Simulation summary

## amorphous InGaZnO4 (cooled at 270 K/ps), Zn atom (neighbours O at 2.06, 2.08, 2.26 and 2.31 Å; H at 1.67 Å; nearest metal Zn at 3.14 Å; 1.67 Å from the defect) at an O vacancy holding two H (charge 0; as two H on metals; the missing O was bonded to 2 In and 2 Zn; nearest metals Zn at 1.8 Å, Zn at 2.0 Å, In at 2.2 Å, Ga at 3.4 Å and Ga at 3.5 Å)
DFT-r2SCAN results
remark: not checked against measurements; a learned potential made the glass; includes a lasting rearrangement of the glass; with the core hole its sign may differ
initial-state Zn 1s binding-energy shift (relative to its element's mean in the defect-free film): 0.50 eV
initial-state Zn 1s binding-energy shift (relative to the same atom without the defect): 0.45 eV

## In-Ga-Zn oxide (amorphous, 1:3:6 metal atomic ratio), Zn atom (with a share of the trapped electrons; neighbours O at 1.93 and 1.98 Å; nearest metal Zn at 2.47 Å; 1.63 Å from the defect) at an O vacancy holding one H (charge -1; as H on metal; the missing O was bonded to 1 Ga and 3 Zn; nearest metals Zn at 1.4 Å, Zn at 1.4 Å, Zn at 1.6 Å, Zn at 3.4 Å and Zn at 3.4 Å)
DFT-r2SCAN results
remark: not checked against measurements; a learned potential made the glass; metals trap two of the electrons, and in HSE06 such forms are almost never as stable as charge +1; without the cell's charged background, about 0.2 eV higher per unit of positive charge; with the core hole its sign may differ
initial-state Zn 1s binding-energy shift (relative to its element's mean in the defect-free film): 0.88 eV
initial-state Zn 1s binding-energy shift (relative to the same atom without the defect): 0.62 eV